First-principles data

Crystal & Symmetry & Case & Theory & Remark & Result & lab value \\
\hline
F2 O1 Sn2 & C2/m & - & HSE06@PBE & - & calculated electronic band gap 3.04 eV & - \\
Bi1 Cu2 In1 O4 & P2/m & - & DFT (PBE) & - & compression modulus 106 GPa & - \\
Ba1 O6 Sr1 Ti2 & P4/mmm & - & DFT (PBE) & doubtful & E_form -3.14 eV/atom & - \\
Se4 Te1 Zn5 & I-4m2 & +1% biaxial strain in the (100) plane & PBE+D3(BJ) & - & volume per atom 24.3 Å³/atom & - \\
C1 Cr2 N1 Nb2 & P4mm & - & DFT (PBEsol) & - & N(E) within ~0.2 eV of E_F 0.430 states/eV per atom & - \\
Al1 As1 In1 P1 & R3m & -0.5% biaxial strain in the (0001) plane & DFT (PBEsol) & - & lattice parameter a 4.054 Å; lattice parameter c 20.16 Å; crystal density 4.301 g/cc; average nearest-neighbor distance ⟨d_NN⟩ 2.468 Å; shortest As–neighbor distance in the first coordination shell 2.444 Å; largest As–ligand distance in the first coordination shell 2.562 Å & - \\
alpha-AlPO4 & - & -2.4% biaxial strain in the (11-20) plane, other dimensions held & DFT (r2SCAN) & - & strain energy 5.630 meV/atom; mean in-plane stress σ_∥ (positive = tensile) -2.478 GPa & - \\
InGaO3 & R3c & - & DFT (r2SCAN) & - & elastic stiffness coefficient c33 254.3 GPa; elastic stiffness coefficient c44 71.09 GPa & - \\
Nb2WMoS8 & Cm & -4.5% uniaxial strain along [001] & DFT (LDA) & - & strain energy 23.74 meV/atom; applied uniaxial stress (σ > 0 for tension) -9.814 GPa & - \\
Mo3 S8 W1 & Pmm2 & - & PBE+D3(BJ) & - & calculated E_g^dir 1.417 eV & - \\
Hf1 O6 Sr2 Zr1 & Pmm2 & - & DFT (PBE) & doubtful & hole effective mass (harmonic mean over directions) 1.404 m₀ & - \\
face-centered cubic Rh & - & - & DFT (PBEsol) & - & crystal density 12.66 g/cc; lattice parameter a 3.779 Å; average distance from the Rh site to its 12 nearest neighbors 2.672 Å & density 12.41 g/cm³ (wrought metal), a = 3.8 Å (fcc, 298 K) \\
Cu1 Rh2 & I4/mcm & +1.5% biaxial strain in the (100) plane, other dimensions held & DFT (LDA) & - & N(E) within ~0.2 eV of E_F 1.726 states/eV per atom; degree of spin polarisation around E_F -0.30 %; maximum spin magnetic moment on a single atom 0.684 μ_B & - \\
InAlAsSb & Pmm2 & +3.6% uniaxial strain along [001] & DFT (PBEsol) & doubtful: the gap is so narrow that the bands may be crossed or inverted & calculated E_g^dir 0.049 eV & - \\
Mg6 S7 Zn1 & R-3m & -2% uniaxial strain along [0001] & DFT (PBEsol) & - & mean ε_trans 0.475 % & - \\
La2 O7 Ti2 & Fd-3m & on the lattice of La2Zr2O7 & DFT (LDA) & - & average electron effective mass 0.96 m₀ & - \\